First-principles data

Crystal; Space group; Case; Functional; Remark; Result; experiment
PtTa2S6; C2/m, No. 12; nanosheet, N = 2 layers; r2SCAN+D3(BJ); -; DOS near EF (about ±0.2 eV) 0.110 states/eV per atom; -
GdInO3; P63cm, No. 185; substitutional Mn on the In site, on 1 of 6 sublattice sites; GGA-PBEsol; -; "net spin magnetization integrated over the cell 46 Bohr magnetons; max. atomic spin moment ms 6.866 Bohr magnetons"; -
Nb4MoGe3; C2/c, No. 15; neutral Mo-on-Ge antisite defect (next to 2 Ge and 8 Nb), supercell of 32 atoms; r²SCAN; -; DOS near EF (about ±0.4 eV) 0.541 states/eV per atom; -
RuPd5GeSi2; Amm2, No. 38; neutral vacant Pd site (site 1 of 3), vs. pure elements, 36 atoms/cell; PET-OMat-S (machine-learned potential); -; formation energy 1.31 eV; -
La2Ru2CGe2; C2/m, No. 12; substitutional S on the C site, on 1 of 4 sublattice sites; r²SCAN; -; "unit-cell parameter a 11.54 angstrom; lattice parameter b 4.218 angstrom; c lattice constant 7.282 angstrom; mean dopant–neighbour distance over the 2 closest atoms 2.212 angstrom; change in cell volume per atom 1.820 %"; -
Sr2Bi2O2Te3; C2/m, No. 12; -; HSE; doubtful: it includes the strain energy of another functional's geometry; formation energy from the elements -1.42 eV atom⁻¹; -
TiNi2CuAl2; Amm2; (010) surface, 6.3 Å film; MACE-MPA-0 (machine-learned potential); -; surface formation energy 1.50 J m⁻²; -
Ga4AlSb5; I-4m2; neutral Sb-on-Al antisite, 50-atom cell; SCAN0; doubtful; "calculated largest spacing between adjacent energy levels near the Fermi level 0.784 eV; calculated electronic gap between occupied and empty levels 0.784 eV"; Al0.2Ga0.8Sb (alloy, F-43m): band gap 0.94 eV (300 K, cast ingot, p-type 8.6e17 to 2.8e18 cm-3, optical)
TaW3Nb; Fmm2, No. 42; -; r²SCAN; -; compression modulus 263 GPa; -
Ca3Pt4Ga2(001) slab; C2/m, No. 12; 16.9 Å slab; HSEsol; doubtful: it includes the strain energy of another functional's geometry; surface formation energy 1.08 J m⁻²; -
HfPd9Bi2; P4/mmm, No. 123; neutral Bi-on-Pd antisite defect (site 1 of 4), vs. pure elements, 24 atoms/cell; r²SCAN; -; formation energy 3.20 eV; -
Mn6CN2(11-20) slab; P-31m, No. 162; 7.1 Å slab; GGA-PBEsol; -; surface formation energy 2.73 J m⁻²; -
Sr3Mg3Sn2O; P1, No. 1; -; GGA-PBEsol; -; formation energy from the elements -0.87 eV atom⁻¹; -
NaGaSe2; I-42d, No. 122; -; r²SCAN; -; compression modulus 32 GPa; -
MgSnSi2O6; R3; sheet, 2 layers; DFT-LDA; doubtful; CBM depth below vacuum 1.11 eV; -
RuZn6; Fm-3m, No. 225; -; GGA-PBEsol; -; "DOS near EF (about ±0.4 eV) 0.345 states/eV per atom; G_VRH 56.42 GPa; modulus of elasticity (Hill average) 146.8 GPa; second-order elastic constant C11 165.4 GPa; second-order elastic constant C12 101.5 GPa; second-order elastic constant C44 82.50 GPa"; -
TlHF2; I4/mcm; (100) surface, 11.7 Å film; DFT-LDA; -; ionization potential 7.40 eV; -
CaCdGe; P4/nmm; -; r²SCAN; -; "unit-cell parameter a 4.406 angstrom; c lattice constant 7.357 angstrom; crystal density 5.235 g/cm3; average nearest-neighbor distance 2.928 angstrom; average bond length from Cd to its 12 closest atoms 3.093 angstrom"; -
ordered Sn0.25Ge0.75; I-42d, No. 122; neutral interstitial H atom, supercell size: 32 atoms, chemical potential limit: Ge-rich; DFT-LDA; doubtful: it includes the strain energy of another functional's geometry; formation energy 0.91 eV; -
Sr4CaCdPNBi2; P4mm, No. 99; -; DFT-LDA; -; volume 28.4 Å^3/atom; -
La4AgAl; P4/mmm; -; r²SCAN; -; formation energy from the elements -0.19 eV atom⁻¹; -
Co4GaSe8; F-43m; -; GGA-PBEsol; -; volume 19.1 Å^3/atom; -
MgInBi; Pnma, No. 62; neutral Bi-on-In antisite defect, supercell of 24 atoms; r²SCAN; -; DOS near EF (about ±0.4 eV) 0.302 states/eV per atom; -
Pb4Se3Te; Cmmm; neutral Se vacancy (site 2 of 2), 32-atom cell; LC-ωPBE; -; "calculated largest spacing between adjacent energy levels near the Fermi level 3.563 eV; calculated electronic gap between occupied and empty levels 3.563 eV"; -